Computed values

formula & case & functional & on-site IFC of Ag (softest axis) [eV/Å²] & on-site force constant of Ag along the intermediate principal axis [eV/Å²] & on-site spring constant k_max of silver in the direction of greatest stiffness [eV/Å²] \\
\hline
cubic indium oxide & Ag_In center, C2-symmetric In site, neutral & DFT (PBEsol) & 8.2 & 25.4 & 25.9 \\